First-principles data

Compound & Space group & System & Method & Remark & Result \\
\hline
Ba5Ga5Sn & P-6m2 & - & DFT (LDA) & - & density of states within about 0.4 eV of the Fermi level 0.413 states/eV per atom \\
Mg2Sc2Ni & Fmmm & - & mBEEF & - & density of states within about 0.4 eV of the Fermi level 0.590 states/eV per atom \\
Pd2Sn & P-62m & neutral Pd vacancy (13-fold site), 27-atom cell & DFT-PBEsol & - & density of states within about 0.4 eV of the Fermi level 0.313 states/eV per atom \\
ordered ZnCuSn1.5Si0.5P4 & C2 & - & DFT (r2SCAN) & - & density of states within about 0.4 eV of the Fermi level 0.366 states/eV per atom; energy of mixing from Zn4Sn3SiP8 and Cu4Sn3SiP8 in the C2 structure 16.68 meV/atom \\
ordered Ta0.5Nb0.5Ru2Co & P4/mmm & neutral ruthenium vacancy (V_Ru), 32 atoms per supercell & DFT (r2SCAN) & - & density of states within about 0.4 eV of the Fermi level 1.070 states/eV per atom \\
K2Mo3As3 & P-6m2 & neutral interstitial hydrogen (H_i), 32 atoms per supercell & hybrid DFT (HSE06) & - & density of states within about 0.4 eV of the Fermi level 0.287 states/eV per atom \\
Cu3AlTe4 & P-43m & gallium on the aluminum site (Ga_Al), site fraction 1/4 & DFT (LDA) & - & density of states within about 0.4 eV of the Fermi level 0.503 states/eV per atom \\
Co3Pd2 & P63/mmc & indium on the palladium site (In_Pd), dopant: In, 25% & DFT-PBEsol & - & density of states within about 0.4 eV of the Fermi level 1.028 states/eV per atom; spin polarisation near the Fermi level -64.33 %; net spin moment of the cell 11.24 μB; largest spin moment on one atom 1.945 μB \\
ScPtAl & Pnma & neutral aluminum self-interstitial (Al_i), 24 atoms per supercell & DFT (r2SCAN) & - & density of states within about 0.4 eV of the Fermi level 0.477 states/eV per atom \\
Ca2Ag4Al5 & Fmmm & tin on the aluminum site (Sn_Al) (site 3 of 3), site fraction 1/15 & BLYP & - & density of states within about 0.4 eV of the Fermi level 0.340 states/eV per atom \\
Hf3Nb3TiC7 & Cm & - & r2SCAN+SOC & - & density of states within about 0.4 eV of the Fermi level 0.243 states/eV per atom \\
TaNbWAl9 & Fmm2 & neutral tungsten-on-aluminum antisite defect (W_Al) (next to 8 Al, 2 Nb and 2 Ta), 36 atoms per supercell & DFT (r2SCAN) & - & density of states within about 0.4 eV of the Fermi level 0.339 states/eV per atom \\
YB6 & Pm-3m & palladium on the yttrium site (Pd_Y), site fraction 1/4 & DFT (r2SCAN) & doubtful & density of states within about 0.4 eV of the Fermi level 0.090 states/eV per atom \\
RuAgO4 & C2/c & cobalt on the ruthenium site (Co_Ru), site fraction 1/4 & hybrid DFT (HSE06) & - & density of states within about 0.4 eV of the Fermi level 0.190 states/eV per atom \\
Ti3As & I-4 & germanium on the arsenic site (Ge_As), dopant: Ge, 25% & r2SCAN+rVV10 & - & density of states within about 0.4 eV of the Fermi level 0.830 states/eV per atom \\
SnSeTe & Pnma & antimony on the tin site (Sb_Sn), site fraction 1/8 & DFT (r2SCAN) & - & density of states within about 0.4 eV of the Fermi level 0.258 states/eV per atom \\